First-principles data

We ran transition-state theory on rev-vdW-DF2//r²SCAN+rVV10 on the reaction O-SiH2I* + H2O → O-SiH2(OH)* + HI (co-reactant's ligand exchange; following O-H* + SiH2I2 → O-SiH2I* + HI; the grafted Si is bonded to one O of the surface) on α-cristobalite SiO2(101) with 4.9 single silanols per nm² (1.63 nm² cell) (remark: r2SCAN+rVV10 missed its lab check on barriers) and found that its lg(r/s⁻¹) per free surface site, gas → TS, 1 Torr, 100 °C is 1.2, its lg(r/s⁻¹) per free surface site, gas → TS, 1 Torr, 200 °C is 1.1, its lg(r/s⁻¹) per free surface site, gas → TS, 1 Torr, 300 °C is 1.1, its lg(r/s⁻¹) per free surface site, gas → TS, 1 Torr, 400 °C is 1.0, its log10[k(100 °C)/s⁻¹], starting from the adsorbed state is 3.9 and its log10[k(200 °C)/s⁻¹], starting from the adsorbed state is 5.5.